With DFT (r2SCAN), we obtain for RhErGe in Pnma (remark: 4f moments left out) a total magnetic moment per atom of 0.00 μ_B/atom.
With DFT (r2SCAN), we obtain for ScLa5Sb3 in I4/mmm a total magnetic moment per atom of 0.24 μ_B/atom.